Computed values

[r²SCAN ΔSCF on r²SCAN+rVV10 geometries] pristine Mo(110), surface Mo atom (bonded to H and 10 Mo; level with the adsorbate-free surface's top heavy atom; one of 6 alike) beside reacted AsH3 (split into As (on Mo) and 3 × H (on Mo)), coverage 0.89 per nm² (remark: its lab check passed, but had no case like this; other products may be lower): core-level Mo 3d5/2 binding energy (from the Fermi level, calibrated to one measured line) = 227.73 eV, core-level Mo 3d5/2 binding-energy shift (relative to the substrate's own line) = -0.17 eV, initial-state part of the Mo 3d5/2 shift (relative to the substrate's own line) = -0.08 eV, final-state (screening) part of the Mo 3d5/2 shift (relative to the substrate's own line) = -0.09 eV